Calculated properties

Task: estimate the r²SCAN+rVV10 result for the reaction N-Zr(C5H5)(NH2)2* + NH3 → N-Zr(NH2)3* + CpH (co-reactant's ligand exchange; following N-H* + ZrCp(NMe2)3 → N-Zr(C5H5)(NMe2)2* + HNMe2 and then N-Zr(C5H5)(NMe2)2* + NH3 → N-Zr(C5H5)(NH2)(NMe2)* + HNMe2 and then N-Zr(C5H5)(NH2)(NMe2)* + NH3 → N-Zr(C5H5)(NH2)2* + HNMe2; the grafted Zr is bonded to one NH of the surface) on β-Si3N4(0001) with 6.0 NH2 and 6.0 NH per nm² (1.50 nm² cell).
Answer: final-state Zr–N bond length (new bond) 2.05 Å

Q: What does LAK on r²SCAN geometries give for an O atom (bonded to 4 In; 3.97 Å from the defect) at interstitial H (charge +1; as a hydroxyl; nearest metals Ga at 2.5 Å, In at 2.7 Å, In at 2.8 Å, Ga at 3.1 Å and In at 3.1 Å) in amorphous In-Ga-O with In:Ga = 2:1 (remark: such values missed their lab check; a learned potential made the glass; includes a lasting rearrangement of the glass)?
A: The C_Q (e²qQ/h) of ¹⁷O is -3.46 MHz.

Task: estimate the HISS result for Ga substituting for Mg (GaMg) in magnesium oxide (net spin 1 μB at charge 0 and 0 μB at charge -1) (remark: one charge is never the lowest (negative U); this method missed its lab check).
Answer: trap level E_t − E_v (0/-1) 6.19 eV and trap depth E_c − E_t (0/-1) 1.62 eV

Task: estimate the RPBE at r²SCAN's lattice result for Li on Ga's site in wurtzite GaN (P63mc) (charge -2, C3v symmetry, local vibrational mode: the highest of 7, mostly of atoms other than the defect's Li, 2-fold degenerate) (remark: may lie within the host's longitudinal optical band).
Answer: harmonic vibrational wavenumber 739 cm^-1

Q: What does rev-vdW-DF2//r²SCAN+rVV10 give for the etch step *Sn + *OH + HCl(g) + H2O(g) → *Sn-Cl + H2O(g) + H2O(g) (HCl turning OH into H2O, with H2O as the proton's relay) on hydroxylated rutile SnO2(110), with 4.7 terminal OH and 4.7 bridging OH per nm² (1.29 nm² cell) (remark: not checked against measurements; a barrierless path may exist; may be too low, as electrons may enter the slab's coarsely sampled conduction band; sensitive to the slab's thickness)?
A: The activation energy from the adsorbed state is 0.55 eV.

Task: estimate the rev-vdW-DF2 result for solid Sr(C17H29)2(thf) (C17H29 has SMILES CC(C)(C)c1cc(C(C)(C)C)[c-](C(C)(C)C)c1) (molecular crystal, space group P21/c, 4 formula units per primitive cell, hypothetical packing copied from the Ba analogue).
Answer: ⟨Sr–O⟩ 2.594 Å, ⟨Sr–C⟩ 2.878 Å, shortest nonbonded H...H distance between molecules 2.09 Å, nearest C–H distance between neighboring molecules 2.72 Å and shortest nonbonded C...C distance between molecules 3.54 Å

Task: estimate the ωB97M-V/C-PCM//B3LYP-D4 result for aqueous-phase scission of the tungsten–oxygen bond in WO2(OH)-OWO2OH (a molecular model for WO3) by H3PO4 (6 further explicit waters, etchant at 1 mol/L, a path on which the metal first binds the new group) (remark: this method missed its lab check; the vibrations don't confirm a saddle; the metal has fewer neighbors than in many solids, so may react far more easily than its film; the metal may hold too few waters; ωB97M-V's barriers on metals are below measured ones; forms with a further bridge, which can be much lower, were left out).
Answer: Δ‡G at 25 °C (greatest increase from the reactants or any preceding local minimum) 65.1 kJ/mol and log10 of the pseudo-first-order Eyring rate constant per bond in s⁻¹ at 25 °C and 1 mol/L etchant 1.4

Q: What does BEEF-vdW on rev-vdW-DF2 geometries give for an ordered monolayer of the phosphonic acid C6H7O3P (R-PO(OH)2 → RPO3* + H2, R = phenyl) on bare Ni(111) (3.21 molecules per nm², 1 per cell) (remark: not checked against measurements)?
A: The average reaction energy per adsorbate (uncoated surface and gas as reference, negative = favourable) is -0.60 eV and the bare-surface work function Φ_0 is 5.28 eV.

Task: estimate the r²SCAN+rVV10 on r²SCAN geometries result for one impact of a neutral 25 eV Ar atom on adsorbate-free Si0.5Ge0.5(100) with p(2×2) dimer buckling (incident along the normal, aimed at a point 0.1 Å from the highest atom, which is Ge, on a line that passes 0.09 Å from Ge at the top and 1.84 Å from Ge 1.7 Å below the top, slab at 0 K) (remark: not checked against measurements; a longer run might end differently; one trajectory, not a mean).
Answer: reaction energy for initial slab + free projectile → relaxed slab + outgoing species at rest 3.40 eV

Task: estimate the r2SCAN result for an O atom (of a hydroxyl; neighbours Ga at 1.88 Å (which has 4 O), In at 2.15 Å (6 O); H at 0.975 Å; 0.98 Å from the defect) at interstitial H (charge +1; as a hydroxyl; nearest metals Ga at 2.4 Å, Ga at 2.6 Å, In at 2.7 Å, Ga at 2.8 Å and Ga at 3.0 Å) in amorphous phase of In-Ga-Zn-O with 2:3:1 cation stoichiometry (remark: such values missed their lab check; a learned potential made the glass; the sign means little, as η is near 1).
Answer: C_Q (e²qQ/h) of ¹⁷O 6.32 MHz and electric field gradient asymmetry parameter 0.88

Q: What does RPBE give for H diffusion along the coincidence interface of Ru(0001) with O-terminated α-quartz SiO2(0001) (matched at 13:4 surface cells, rotated by 13.9°, SiO2 strained by -0.9% and -0.9%) (remark: the same calculation in r2SCAN missed its lab check; an idealized interface; metastable, as the host can rebuild around the defect; some host atoms leave their sites in the lowest form)?
A: The energy of the H interstitial relative to the lowest-energy H configuration there is 0.00 eV.

Q: What does r²SCAN on HSE06 geometries give for Hf substituting for Al paired with a H interstitial (Hf_Al–H_i) in α-alumina (charge -1, spin 1/2, about C1 symmetry)?
A: The combined contribution of all aluminum atoms to the net spin magnetisation is 0.06 electrons, the combined contribution of all hydrogen atoms to the net spin magnetisation is 0.07 electrons, the combined contribution of all hafnium atoms to the net spin magnetisation is 0.57 electrons and the combined contribution of all oxygen atoms to the net spin magnetisation is 0.30 electrons.

Task: estimate the r²SCAN+rVV10 result for a single carbon adatom on a bare InP(110) surface (remark: not checked against measurements; the adatom is only metastable, as it can enter the surface; a lower site may have been missed; the adatom is metastable, as it's lower once it enters or rearranges the surface).
Answer: energy of adsorption from the free atom (negative for stable adsorption) -3.978 eV

Q: What does rev-vdW-DF2//r²SCAN+rVV10 give for the reaction O-SbCl2* + H2O + H2O → O-SbCl(OH)* + HCl + H2O (co-reactant's ligand exchange; following O-H* + SbCl3 → O-SbCl2* + HCl; the grafted Sb is bonded to one O of the surface) on hydroxylated α-cristobalite SiO2(101) with 4.9 single silanols per nm² (1.63 nm² cell) (remark: r2SCAN+rVV10 missed its lab check on barriers; the saddle may be that of another motion)?
A: The activation energy from the adsorbed state is 0.64 eV, the transition-state energy relative to the separated reactants is -0.58 eV, the reverse reaction barrier measured from an intermediate is 0.45 eV and the maximum uphill energy along the full pathway through desorption, from any state to any later one is 1.77 eV.

Task: estimate the transition-state theory with Eckart tunneling on PBE0-D3(BJ)//ωB97X-D3(BJ) result for the gas-phase reaction of Ir(C2H4)(acac) with CH4 to give IrH(C2H4)(acac)(CH3) (acac: acetylacetonate) (remark: the same calculation in ωB97M-V missed its lab check on rates; in ωB97M-V at 300 °C it's limited by collisions, so only an upper bound; overstated, as the saddle lies below the reactants; may be far slower at low pressure).
Answer: log10 k at 100 °C (high-pressure limit, k in cm³ molecule⁻¹ s⁻¹) -9.2, log10 k at 200 °C (high-pressure limit, k in cm³ molecule⁻¹ s⁻¹) -9.2, log10 k at 300 °C (high-pressure limit, k in cm³ molecule⁻¹ s⁻¹) -9.2 and log10 k at 400 °C (high-pressure limit, k in cm³ molecule⁻¹ s⁻¹) -9.1

Task: estimate the PBEsol result for Bi grain-boundary diffusion in fcc Ir along the Σ5 (210)[001] symmetric tilt boundary (remark: the same calculation in r2SCAN missed its lab check).
Answer: relative energy of substitutional Bi, referenced to the most stable Bi state there 0.40 eV, energy of the Bi_Ir–v_Ir pair above the most favourable Bi configuration there 0.00 eV and energy difference between the Bi interstitial or interstitialcy and the most stable state of Bi there 2.23 eV